Calculated properties

- Li₂SrSiO₄ [#40]: r²SCAN+U, at the ground state's structure estimated depth of Ce³⁺'s 5d level below the conduction band 1.15 eV
- BaSrLaAlO₅ [#69]: PBEsol, at the ground state's structure estimated depth of Ce³⁺'s 5d level below the conduction band 0.47 eV
- Sr₂LaAlO₅ [#69]: PBEsol, at the ground state's structure estimated depth of Ce³⁺'s 5d level below the conduction band 0.50 eV
- Lu₂OCl₄ [#86]: r²SCAN+U, at the ground state's structure estimated depth of Ce³⁺'s 5d level below the conduction band 1.25 eV